compound & symmetry & case & functional & result \\
\hline
chromium(III) nitride & P-62m & - & SevenNet-0 (machine-learned potential) & lowest zone-centre optic mode frequency (negative when imaginary) 80.66 cm-1 \\
RbNaMgO2 & C2/c & -1.5% biaxial strain in the (001) plane & DFT (PBEsol) & lowest zone-centre optic mode frequency (negative when imaginary) 58.99 cm-1; average ε$_∞$ 3.109; direction-averaged n(0) 1.763 \\
CsPb2F5 & I4/mmm & +1.6% uniaxial strain along [100], other dimensions held & DFT (PBEsol) & lowest zone-centre optic mode frequency (negative when imaginary) 43.39 cm-1; average ε$_∞$ 3.309; direction-averaged n(0) 1.819 \\
Al$_4$Ga & I4/m & - & r2SCAN meta-GGA & lowest zone-centre optic mode frequency (negative when imaginary) 149.1 cm-1 \\
LaScIn$_2$O$_6$ & R-3 & +0.8% strain applied along the [11-20] axis & DFT (PBEsol) & lowest zone-centre optic mode frequency (negative when imaginary) 104.1 cm-1; average ε$_∞$ 4.263; direction-averaged n(0) 2.065 \\
Ga$_2$Al$_3$Se$_8$ & C2/m & - & MACE-MPA-0 (machine-learned potential) & lowest zone-centre optic mode frequency (negative when imaginary) 57.14 cm-1 \\
BaGeP & P-6m2 & - & DFT (PBEsol) & lowest zone-centre optic mode frequency (negative when imaginary) 103.5 cm-1 \\
Ti2MoC2Si & P3m1 & - & DFT (PBEsol) & lowest zone-centre optic mode frequency (negative when imaginary) 82.64 cm-1 \\